First-principles data

Compound & Space group & Functional & Calculated band gap [eV] \\
\hline
AgCd2CCl & P4/mmm & r²SCAN & 1.0 \\